Computed values

## Hf grain-boundary diffusion in fcc Rh along the Σ5 (310)[001] symmetric tilt boundary
RPBE results
remark: the same calculation in r2SCAN missed its lab check
energy difference between substitutional Hf and the most stable state of Hf there: 0.00 eV
substitutional hafnium–rhodium vacancy pair energy relative to the most stable hafnium state there: 1.13 eV
relative stability of the Hf interstitial/interstitialcy (energy above the lowest-energy Hf state there): 0.78 eV

## B-Y co-doped wurtzite AlN with 4.17% B and 4.17% Y on the cation sites, unstressed, one Al44B2Y2N48 SQS, +P to −P along the lowest unconstrained path located, 48 f.u. switched
LDA results
remark: not checked against measurements
ferroelectric switching barrier: 79.2 meV per formula unit

## free-standing β-Ga2O3 (100) slab (C2/m phase) with 6 cation layers, indexed on a 12.2 × 3.0 × 5.8 Å cell, 2×1 cell, bare, 1 In for Ga per 35 Å² cell, dopants in the middle layers
LDA on r2SCAN+rVV10 geometries results
remark: not checked against measurements
solution energy (taking up bixbyite In2O3 and giving off β-Ga2O3): 0.320 eV per In
magnitude of the change in the vacuum-level step ΔE_vac due to doping: 0.13 eV

## β-Ga2O3, complex of a zinc substitutional on gallium and an oxygen monovacancy (Zn_Ga–V_O), ground-state configuration in each charge state
DD-r2SCAN results
remark: not checked against measurements
V_rel (q = +1, EF = VBM): 4.1 Å^3
relaxation volume in charge state +1 with the Fermi level at the conduction band minimum: 11.3 Å^3
∂E^f/∂ε_biax, (001) plane, tensile ε > 0, q = +1, EF = VBM: -53 meV/%
strain derivative of the defect formation energy under uniaxial tension along [100], charge state +1, Fermi level at the VBM: 28 meV/%

## slab of Si(110) whose top-layer atoms are each capped with one H, etch step (*Si)(*SiH)2SiH + H2O(g) + H2O(g) → (*SiH)2SiH(OH) + *SiH + H2O(g) (H2O breaking the Si-Si back bond, with a second H2O as the proton's relay), computational cell spanning 1.25 nm² in the surface plane
RPBE//r2SCAN+rVV10 results
remark: r2SCAN+rVV10 missed its lab check on barriers; a higher saddle may lie on the way; a lower path may exist; the saddle covers only a later part of the step
energy barrier from the adsorbed reactants to the transition state: 2.10 eV
ETS (relative to separated reactants): 2.03 eV

## wurtzite GaN in P63mc, complex of a boron substitutional on gallium and a lithium substitutional on gallium (B_Ga–Li_Ga), charge -1, spin 1/2, about C1 symmetry, nucleus: Li with 3 N at 1.95 to 1.96 Å, part of the defect, 2.56 Å from the atom with the most spin
r2SCAN on HSE06 geometries results
⁷Li isotropic hyperfine coupling constant: -5.94 MHz
lithium-7 axial hyperfine parameter (A∥ − a_iso)/2: 1.96 MHz
CQ(⁷Li): -0.41 MHz
integrated spin magnetization in the atom's Voronoi volume: 0.014 electrons

## α-cristobalite SiO2(101) with single silanols (one OH per surface Si) at 4.9 per nm², reaction O-Ru(C5H5)* + O3 → O-Ru(C5H5O3)* (oxidant's insertion; following O-H* + RuCp2 → O-Ru(C5H5)* + CpH; the grafted Ru is bonded to one O and one OH of the surface), cell cross-section 1.63 nm² parallel to the surface
transition-state theory on HSE06-D3(BJ)//r2SCAN+rVV10 results
remark: not checked against measurements; a barrierless path may exist; a spin crossing wasn't calculated; its electronic state is in doubt; one determinant describes ozone poorly; the surface has already gained unpaired spins
log10 of the rate constant in s⁻¹ from the adsorbed state at 100 °C: 1.5
log10 of the rate constant in s⁻¹ from the adsorbed state at 200 °C: 3.9
log10 of the rate constant in s⁻¹ from the adsorbed state at 300 °C: 5.6
log10 of the rate constant in s⁻¹ from the adsorbed state at 400 °C: 6.7

## amorphous In-Ga-Zn oxide (In:Ga:Zn = 3:2:1), O atom (bonded to 3 In and 1 Zn; 3.93 Å from the defect) at an O vacancy with one H 2.3 Å away (charge -1; as H on metal; the missing O was bonded to 2 In and 2 Ga; the metals nearest to the vacant site are In at 1.8 Å, Ga at 2.2 Å, In at 2.4 Å, Ga at 2.4 Å and In at 2.8 Å)
LAK on r2SCAN geometries results
remark: such values missed their lab check; a learned potential made the glass; metals trap two of the electrons, and in HSE06 such forms are almost never as stable as charge +1
¹⁷O C_Q: 1.45 MHz